First-principles data

acetic acid adsorbed on bare NiSi(010), in the setting Pnma, whose b is the shortest axis, coverage 0.89 × 10¹⁴ cm⁻², molecular state by vdW-DF2 (remark: the thin slab distorts; the surface is metastable, as it has a lower form; at best metastable, as a reacted form is lower in r2SCAN+rVV10) => shortest bond from adsorbate O to surface Si 1.71 Å
CH₃O(ads) on CoSi₂(111) with Si termination by rev-vdW-DF2 => shortest bond from adsorbate O to surface Si 1.66 Å, C-H bond length within the adsorbate 1.10 Å, C-O bond length within the adsorbate 1.43 Å
RuO₄ on Si(100)(2×1) with a single OH and a single H on each dimer, the OH groups aligned on one side of the row, coverage 0.85 × 10¹⁴ cm⁻², molecular state by r²SCAN+rVV10 (remark: the gap nearly closes, so it's sensitive to the cell and method; at best metastable, as a reacted form is lower in r2SCAN+rVV10; a bond of the surface opens) => shortest bond from adsorbate O to surface Si 1.71 Å, shortest hydrogen bond (O-H···O, from the surface's H to the acceptor) 2.18 Å, largest change in Ru-O bond length on adsorption 0.209 Å
atomic O adsorbed on Si-terminated tetragonal MoSi2(112) precovered with 7.3 O per nm², surface cell area 1.24 nm² by rev-vdW-DF2 (remark: the surface itself rearranges; the layer rearranges into a lower form than its reference; the layer has a lower arrangement that the search missed; may include a further rebuilding of the surface) => shortest bond from adsorbate O to surface Si 1.68 Å